Formula & Symmetry & Method & Result \\
\hline
La4NTeSe2 & Cmcm & r2SCAN+rVV10 & electrons per atom (filled shells, La 5d) 1.8; band centre from the Fermi level (filled shells, La 5d) -2.81 eV; electrons per atom (filled shells, La 4f) 0.2; band centre from the Fermi level (filled shells, La 4f) -2.57 eV; electrons per atom (filled shells, N 2p) 3.8; band centre from the Fermi level (filled shells, N 2p) -3.00 eV \\
Li2BaSrH6 & Fm-3m & r2SCAN meta-GGA & calculated band gap 2.70 eV \\